Q: What does HSE06 hybrid DFT give for Se substituting for P (site 5 of 5) in Ga5Al3P5As3 (Pm) (1 in 10) (remark: doubtful: it includes the strain energy of another functional's geometry)?
A: The substitution energy is 0.67 eV.

Task: estimate the r²SCAN+SOC result for the (110) surface of RbK2P (Fm-3m) (8.4 Å film).
Answer: surface energy 0.35 J/m2